a (111) superlattice of perovskite SrZrO3 and BaZrO3, 1 and 1 cation planes in turn, stress-free, space group Pmn21, pseudocubic axes a ≤ b ≤ c, single domain at 0 K and fixed strain
functional: PBEsol
remark: not checked against measurements; the cell is polar, so this may be a frozen ferroelectric's response
permittivity between fields of ±1 MV/cm (normal to the layers): 46.3
polarization induced by 1 MV/cm (normal to the layers): 4.01 μC/cm²
energy density stored at 1 MV/cm (normal to the layers): 2.00 J/cm³

germanium (Fd-3m, cubic), ordered alloy with tin at a site fraction x = 1/8 on the germanium sublattice, neutral Ge7Sn cell of symmetry P-43m, in shear on (111) along [11-2], other stresses relaxed
functional: r2SCAN
true shear stress (at 1.4% shear strain): 0.55 GPa
true shear stress (at 3.5% shear strain): 1.33 GPa
true shear stress (at 7% shear strain): 2.51 GPa
true shear stress (at 10.5% shear strain): 3.47 GPa
true shear stress (at 14% shear strain): 4.23 GPa
true shear stress (at 17.5% shear strain): 4.82 GPa